According to PBE+D3(BJ), SbAsI6 (space group R3) has a formation energy from the elements of -0.61 eV atom⁻¹.
According to DFT (PBE), the WC-type MoN (11-20) surface (space group P-6m2) (4.3 Å thick) has a density of electronic states g(E) within roughly 0.2 eV on either side of the Fermi level of 0.757 states/eV per atom.
At the DFT (PBEsol) level, Nb substituting for Zr in Hf3Zr (space group Pmm2) (25% Nb) shows a cell parameter a of 3.143 Å, a lattice constant b of 5.028 Å, a unit-cell parameter c of 5.451 Å, an average distance from the impurity site to the 12 nearest atoms of 3.096 Å and a relative change in mean atomic volume of -1.327 %.
According to DFT-LDA, a neutral v_Ge center in ordered Si0.5Ge0.5O2 (space group Cmmm) (24-atom supercell, referenced to the pure elements) (remark: doubtful: it includes the strain energy of another functional's geometry) has an E_f of 11.67 eV.